DFT results

an optimally tuned hybrid (PBE-based) gives In6MoO12 (R-3) a tuned share of exact exchange at short range of 18.0 % and a spread of the Wannier function that it's tuned on of 1.25 Å².

an optimally tuned hybrid (PBE-based) predicts that beta-thallium tellurite has a tuned share of exact exchange at short range of 20.3 % and a spread of the Wannier function that it's tuned on of 1.28 Å².

an optimally tuned hybrid (PBE-based) gives Na₂PdSe₂ (Cmc2₁) a tuned share of exact exchange at short range of 30.6 % and a spread of the Wannier function that it's tuned on of 2.38 Å².

an optimally tuned hybrid (PBE-based) gives RbSb₂Se₄ (P-1) a tuned share of exact exchange at short range of 29.5 % and a spread of the Wannier function that it's tuned on of 2.40 Å².

an optimally tuned hybrid (PBE-based) gives CaFe2O4-type strontium yttrium oxide a tuned share of exact exchange at short range of 26.9 % and a spread of the Wannier function that it's tuned on of 1.24 Å².

an optimally tuned hybrid (PBE-based) gives CaHf(BO₃)₂ (R-3) a tuned share of exact exchange at short range of 33.2 % and a spread of the Wannier function that it's tuned on of 0.92 Å².

an optimally tuned hybrid (PBE-based) predicts that clinopyroxene CaZnGe2O6 (C2/c) has a tuned share of exact exchange at short range of 29.5 % and a spread of the Wannier function that it's tuned on of 1.02 Å².

an optimally tuned hybrid (PBE-based) gives ordered Sr₀.₈Ca₀.₂O (C2/m) a tuned share of exact exchange at short range of 27.3 % and a spread of the Wannier function that it's tuned on of 1.29 Å².

an optimally tuned hybrid (PBE-based) predicts that AgMg₂GaTe₄ (I-42m) has a tuned share of exact exchange at short range of 36.8 % and a spread of the Wannier function that it's tuned on of 2.97 Å².

an optimally tuned hybrid (PBE-based) gives defect chalcopyrite cadmium gallium telluride (I-4) a tuned share of exact exchange at short range of 29.6 % and a spread of the Wannier function that it's tuned on of 3.69 Å².

an optimally tuned hybrid (PBE-based) gives Ag₂In₂TeS₃ (C2) a tuned share of exact exchange at short range of 31.5 % and a spread of the Wannier function that it's tuned on of 3.09 Å².

an optimally tuned hybrid (PBE-based) gives Al2SnTe (I-42d) a tuned share of exact exchange at short range of 25.8 % and a spread of the Wannier function that it's tuned on of 5.02 Å².

an optimally tuned hybrid (PBE-based) predicts that strontium orthoplumbate (Pbam) has a tuned share of exact exchange at short range of 19.5 % and a spread of the Wannier function that it's tuned on of 1.21 Å².

an optimally tuned hybrid (PBE-based) predicts that copper zinc silicon sulfide (Pc) has a tuned share of exact exchange at short range of 25.4 % and a spread of the Wannier function that it's tuned on of 4.34 Å².

an optimally tuned hybrid (PBE-based) predicts that BaGeSi₃O₉ (P-6c2) has a tuned share of exact exchange at short range of 33.4 % and a spread of the Wannier function that it's tuned on of 0.82 Å².

an optimally tuned hybrid (PBE-based) predicts that BiAl₇Ge₈O₂₈ (P1) has a tuned share of exact exchange at short range of 33.7 % and a spread of the Wannier function that it's tuned on of 0.89 Å².